Task: estimate the RPBE on rescaled r²SCAN geometries result for the Cl-H pair (Cl on Mo's site and interstitial H) in Mo (Im-3m) (108-site supercell, 2.89 Å apart, sharing no host neighbours, H beside 4 Mo) (remark: not checked against measurements).
Answer: binding energy E_b (positive values indicate an attractive interaction) 0.295 eV

Q: What does PBEsol on HSE06 geometries give for a pair made of a nitrogen antisite on the oxygen site and a nitrogen antisite on the oxygen site (N_O–N_O) in sinoite (Si2N2O) (charge -1, spin 1/2, about Cs symmetry, nucleus: Si with 1 O at 1.62 Å and 3 N at 1.72 to 1.73 Å, 3.14 Å from the atom with the most spin, mean of 2 alike) (remark: this charge is never the stable one; the isotropic part lacks core polarization)?
A: The ²⁹Si isotropic hf coupling (A_xx + A_yy + A_zz)/3 is 1.32 MHz and the ²⁹Si anisotropic HFCC A_aniso (A∥ = A_iso + 2A_aniso) is -0.33 MHz.

Q: What does r²SCAN+rVV10 give for a loss peak (mostly the N-H stretch of hydrogen-bonded NH bonded to two Si) in the infrared difference spectrum (after less before, reacting groups only, field normal to the surface, 20 cm-1 line width) of the step O-H* + HfCl4 → O-HfCl3* + HCl on (0001) face of beta-Si3N4 carrying 6.0 OH sites and 6.0 NH sites per nm² (1.5 nm² per periodic cell) (remark: not checked against measurements; the product may have lower forms)?
A: The magnitude of the negative IR difference peak per cell, as the intensity of one line of equal height is 20 km/mol.

Task: estimate the HISS result for substitutional yttrium on the zirconium site (Y_Zr) in monoclinic ZrO2 (N↑ − N↓ equivalent to 1 μB at q = 0 and 0 μB at q = -1) (remark: the same atoms are lower as another defect; such values missed their lab check).
Answer: vertical transition energy for radiative electron capture, initial charge state 0 3.61 eV

Task: estimate the r²SCAN ΔSCF on r²SCAN+rVV10 geometries result for a C atom (bonded to 3 H and C; 4.4 Å above the adsorbate-free surface's top heavy atom) of intact adsorbed acetylacetone (enol) on monoclinic HfO2(001) hydroxylated to 7.6 bridged OH groups/nm² (θ = 0.95 nm⁻²) (remark: not checked against measurements; at best metastable, as a reacted form is lower).
Answer: C 1s core-level shift with respect to C bound to 3 H and one C in gas-phase acetylacetone, 1.49 Å from its non-hydrogen neighbour -0.27 eV, initial-state part of the C 1s shift (relative to C bonded to 3 H and C in gaseous Hacac, 1.49 Å from its heavy neighbour) 0.61 eV and final-state (screening) part of the C 1s shift (relative to C bonded to 3 H and C in gaseous Hacac, 1.49 Å from its heavy neighbour) -0.88 eV

Task: estimate the r²SCAN+rVV10 result for a free-standing (001) film of 10 cation layers cut from rutile (P42/mnm) TiO2 (2×2 cell, with 2 × (3 O replaced by 2 N) on each face per 84 Å² cell) (remark: not checked against measurements; the k-mesh can miss a band edge).
Answer: electron affinity from the bulk band edge for the surface with the higher vacuum level 4.10 eV and χ (bulk CBM, lower-E_vac side) 3.68 eV

Task: estimate the r²SCAN result for Ge on Ti's site in amorphous TiB2 (mean over sites) (remark: not checked against measurements; a learned potential made the glass; some hops end in hardly any well; other atoms move most in some hops; some hops differ from the host atom's; sites were chosen for an easy hop of the host's atom).
Answer: ΔE_a vs Ti self-diffusion, vacancy hop (barrier difference − binding) -0.90 eV

Q: What does r²SCAN molecular dynamics give for one impact of a neutral 50 eV Ar atom on hydrogen-terminated silicon (100) in the 2×1 reconstruction (one H at each end of every dimer) (at 75° polar incidence onto a 0 K slab, trajectory passing 1.61 Å from H 1.4 Å over the top and 0.75 Å from H 1.4 Å over the top, depths measured from the host's highest atom, positive downward, negative above) (remark: one trajectory, not a mean)?
A: The rise in potential energy 0.8 fs into the simulation is 0.00 eV, the rise in potential energy 5 fs into the simulation is 0.01 eV, the rise in potential energy 9.2 fs into the simulation is 0.02 eV, the rise in potential energy 13.4 fs into the simulation is 0.00 eV, the rise in potential energy 17.6 fs into the simulation is -0.01 eV and the rise in potential energy 21.7 fs into the simulation is -0.02 eV.

Q: What does optB86b-vdW on r²SCAN geometries give for Rh on Zr's site in ZrB2 (P6/mmm) (rich limits set by the pure elements or spontaneous vacancies, ignoring other compounds) (remark: not checked against measurements; may not be converged with the cell's size)?
A: The solution energy of Rh under Zr-rich conditions, relative to bulk Rh is 4.71 eV and the solution energy of Rh under B-rich conditions, relative to bulk Rh is 1.55 eV.

Task: estimate the PBE0-D3(BJ)/SMD//B3LYP-D4 result for the aqueous reaction Si(OH)3-NHSi(NH2)3 + HF + H3O⁺ (Si–N cleavage, silicon nitride cluster model) (1 M pre-complexed etchant, +3 explicit H2O, associative route) (remark: this method missed its lab check; ωB97M-V's Si-N barriers are far below those from measured etch rates).
Answer: Gibbs energy of activation at 25 °C taken as the largest increase from the reactants or any preceding minimum 42.1 kJ/mol and log10 of the Eyring rate constant per bond (s⁻¹) at 25 °C and 1 M preassociated etchant 5.4

Q: What does DD-r²SCAN give for a pair made of a nitrogen vacancy and substitutional beryllium on the aluminum site (V_N–Be_Al) in 2H-AlN (N↑ − N↓ equivalent to 0 μB at q = 0 and 1 μB at q = -1) (remark: such barriers missed their lab check, and real ones can be far lower)?
A: The Marcus-theory energy barrier to electron capture, initial charge 0 is 0.01 eV.

Q: What does r²SCAN give for C on O's site next to Sr on Hf's site in HfZrO4 (Pc) (polar orthorhombic phase, Hf and Zr in alternate (001) planes, charge 0, on the O site with 2 Zr at 2.04 to 2.16 Å and 1 Hf at 2.13 Å, atom: Sr with 7 O at 2.26 to 2.87 Å, part of the defect)?
A: The QTAIM atomic charge of Sr in the ground state is 1.59 e.

Q: What does RPBE give for a near-interface Si dangling bond with three Si back-bonds at Al2O3/Si(001) (0.9 Å into the Si from interface 1, the upper (001) face of Si against Al2O3, total charge 0, reaction: Si-H + NH3 → Si-NH2 + H2) (remark: one path at one site in one model; an end point may not be fully relaxed; more than one step, with one saddle converged; the path dips below its start; not checked against measurements)?
A: The activation barrier in the forward direction is 0.95 eV.

Task: estimate the r²SCAN result for H diffusion along the coincidence interface of Ru(0001) with Ti(0001) (heterointerface cell of 16:13 surface cells at 13.9°, Ti lattice strained to fit by 2.2% and 2.2%) (remark: this method missed its lab check; an idealized interface; metastable, as the host can rebuild around the defect; the defect probably lies lower away from the interface).
Answer: E_a along [2-1-10], with any defect formation energy included 0.48 eV, E_a along [01-10], with any defect formation energy included 0.48 eV, minimum activation energy over directions, referenced to bulk diffusion -0.04 eV and difference between grain-boundary and bulk activation energies plus segregation energy (lowest-barrier direction) -0.61 eV

Task: estimate the LC-ωPBE-D3(BJ)/SMD//B3LYP-D4 result for Sn–O bond breaking in Sn(OH)3–OGa(OH)2(H2O) by HF2⁻ (aq), a cluster model of oxides of In, Ga, Zn or Sn such as IGZO or ITO (microsolvated by 3 extra waters, 1 mol/L etchant, metal binds the entering ligand first) (remark: this method missed its lab check; the change with temperature is unreliable; the metal has fewer neighbors than in many solids, so may react far more easily than its film; the metal may hold too few waters; ωB97M-V's barriers on metals are below measured ones; forms with a further bridge, which can be much lower, were left out).
Answer: log10 k (Eyring, per bond, k in s⁻¹, 80 °C, 1 M etchant) 7.2

Task: estimate the r²SCAN result for a Si vacancy with added 3 H near the interface of pseudomorphic Si0.75Ge0.25 on Si(001) (3.4 Å into the Si from interface 1) (remark: one site in one model; shallow levels aren't counted).
Answer: equilibrium trap charge state with the Fermi level at E_v of Si0.75Ge0.25 0.00 e and q (E_F at Si0.75Ge0.25 CBM) -1 e

Task: estimate the r²SCAN result for a pair made of substitutional zinc on the gallium site and substitutional beryllium on the gallium site (Zn_Ga–Be_Ga) in wurtzite GaN (P63mc, No. 186) (N↑ − N↓ equivalent to 1 μB at q = -1 and 0 μB at q = -2) (remark: the pair isn't bound at some charges).
Answer: total mass-weighted distortion ΔQ (-1/-2) 0.94 amu^½ Å and maximum displacement of any atom between the q = -1 and q = -2 geometries 0.07 Å

Task: estimate the binary-encounter-Bethe (BEB) theory on G0W0 levels//ωB97X-D3(BJ) result for gaseous BH2Me (name: methylborane) (remark: not checked against measurements).
Answer: electron-impact TICS at 15 eV 0.524 Å², electron-impact TICS at 20 eV 2.01 Å², electron-impact TICS at 30 eV 4.13 Å², electron-impact TICS at 50 eV 5.71 Å², electron-impact TICS at 70 eV 5.97 Å² and electron-impact TICS at 100 eV 5.73 Å²

Task: estimate the LC-ωPBE-D3(BJ)/SMD//B3LYP-D4 result for the aqueous wet-etch step in which two HF together break the Ga-O bond of the Ga2O3 model Ga(OH)2(H2O)-OGa(OH)2(H2O) (3 extra explicit H2O, [preassociated etchant] = 1 M, via initial coordination of the entering group to the metal) (remark: this method missed its lab check; the metal has fewer neighbors than in many solids, so may react far more easily than its film; the metal may hold too few waters; ωB97M-V's barriers on metals are below measured ones; forms with a further bridge, which can be much lower, were left out).
Answer: Gibbs energy of activation at 25 °C taken as the largest increase from the reactants or any preceding minimum 41.3 kJ/mol and log10 of the Eyring rate constant per bond (s⁻¹) at 25 °C and 1 M preassociated etchant 5.6

Q: What does PBEsol give for the band of the rock of CH3 bonded to Si (mixed with the antisymmetric Si-C stretch of CH3 bonded to Si; the 3rd highest in wavenumber of 3 such; 2 modes per cell) at the reacting site after the step O-H* + SiMe3(NMe2) → O-SiMe3* + HNMe2 on α-cristobalite SiO2(101) with 2.4 OSiMe3 and 2.4 OH per nm² (1.6 nm² cell) (remark: not checked against measurements; one of several forms of this termination; the product may have lower forms; less sure, as it couples to atoms that were held)?
A: The I_IR per cell (E ⊥ surface) is 0.5 km/mol.

Task: estimate the binary-encounter-Bethe (BEB) theory on G0W0 levels//ωB97X-D3(BJ) result for gaseous SnMe3(NMe2) (name: (dimethylamido)trimethyltin) (remark: not checked against measurements).
Answer: electron impact energy at maximum σ_ion 69 eV

Task: estimate the rev-vdW-DF2 result for the band of the bend of SiH bonded to three Ru (mixed with the antisymmetric stretch of H bonded to Ru and Si; the 2nd highest in wavenumber of 3 such; one mode per cell) at the reacting site before the step Cl* + SiH3* → SiH3Cl (earlier: SiH3Cl dissociates at its bond to Cl) on bare Ru(0001) (1.0 nm² cell) (remark: not checked against measurements).
Answer: I_IR per cell (E ⊥ surface) 0.9 km/mol

Task: estimate the HSE06 on r²SCAN geometries result for the 60 Ga atoms in a-Ga-Zn-O (cation ratio Ga:Zn = 5:1) (quenched structure 3, no defects) (remark: such values missed their lab check; a learned potential made the glass).
Answer: mean absolute C_Q(⁷¹Ga) (all sites) 18.4 MHz, mean absolute value of C_Q (eQV_zz/h) for ⁷¹Ga in the 38 GaO4 units 19.2 MHz and mean absolute value of C_Q (eQV_zz/h) for ⁷¹Ga in the 20 GaO5 units 17.5 MHz

Q: What does rev-vdW-DF2 give for solid Fe(C5H4SiMe3)2 (C5H4SiMe3 has SMILES C[Si](C)(C)c1cc[cH-]c1) (P21/c phase, molecular solid, 2 formula units in each primitive cell) (remark: this method missed its lab check on differences between like compounds; melting and decomposition are ignored; this method overstates metal-organics' vapor pressures, on average over tenfold; this functional's sublimation energies depend on the pseudopotentials)?
A: The decimal logarithm of the saturated vapour pressure in Pa at 25 °C is -1.7, the decimal logarithm of the saturated vapour pressure in Pa at 50 °C is -0.2, the decimal logarithm of the saturated vapour pressure in Pa at 100 °C is 2.2, the decimal logarithm of the saturated vapour pressure in Pa at 150 °C is 4.1 and the T_subl at p_sat = 1 Torr is 370 K.